DFT results

r2SCAN with half a core hole run on amorphous Ga-Zn-O with Ga:Zn = 5:1, O atom (neighbours Ga at 1.84 Å (which has 4 O), Ga at 1.87 Å (4 O), Ga at 1.88 Å (5 O); 1.93 Å from the defect) at an O vacancy (charge +2; the missing O was bonded to 3 Ga; nearest metals Ga at 2.0 Å, Ga at 2.1 Å, Ga at 2.7 Å, Ga at 2.9 Å and Ga at 3.3 Å), broadened by 1 eV, energy scale aligned to the experimental peak of ZnO (remark: not checked against measurements; a learned potential made the glass; includes a lasting rearrangement of the glass) finished: σ_peak (O K-edge absorption, 1st of 2 peaks) = 1.33 Mb, σ_peak (O K-edge, 2nd of 2 peaks) = 1.42 Mb
r2SCAN on r2SCAN+rVV10 geometries run on amorphous Al2O3 with 7.2 F per nm², O atom (bonded to C; one of 5 alike) of intact adsorbed W(CO)6, coverage 0.90 per nm² (remark: one small patch, and a learned potential made the glass; the surface is metastable, as it has a lower form) finished: Bader effective charge of oxygen in the ground state = -1.12 e, Bader charge on core-ionised O, counting the hole's positive charge = -0.67 e, Bader electron gain ΔN of the adsorbate in response to core ionization (overestimates the transferred charge) = 0.05, max–min spread in initial-state O 1s chemical shifts among like atoms = 0.38 eV